DFT results

amorphous Al2O3/amorphous InGaZnO4 heterostructure, O atom (bonded to 1 Ga at 1.84 Å, 1 Zn at 1.98 Å and 1 In at 2.04 Å; 2.6 Å from the defect's centre; 6.4 Å into the amorphous InGaZnO4 from the other interface) at an O vacancy with added F (charge +1; 6.3 Å into the amorphous InGaZnO4 from the interface) in a stack
functional: PBEsol ΔSCF on HSE06 geometries
remark: atoms' shifts narrowly missed their lab check; one small model of the interface
O 1s BE shift (reference: mean peak position inside the amorphous InGaZnO4, defect absent): 0.43 eV
initial-state O 1s CLS vs. the mean line of the defect-free a-InGaZnO4 interior: 0.23 eV
final-state contribution to the O 1s core-level shift relative to the mean line inside defect-free amorphous InGaZnO4: 0.20 eV

amorphous mixed oxide of indium, gallium and zinc in the atomic proportions 1:4:1, O atom (neighbours Ga at 1.90 Å (which has 5 O), Zn at 1.99 Å (3 O), In at 2.20 Å (5 O), In at 2.22 Å (5 O); 2.56 Å from the defect) at interstitial H (charge -1; as H on metal; nearest metals Zn at 1.8 Å, In at 1.9 Å, Ga at 2.9 Å, Zn at 2.9 Å and In at 3.1 Å)
functional: HSE06 ΔSCF on r2SCAN geometries
remark: not checked against measurements; a learned potential made the glass; usually not the lowest form at this charge; without the cell's charged background, about 0.2 eV higher per unit of positive charge
EB(O 1s) − ⟨EB(O 1s, defect-free film)⟩: -0.69 eV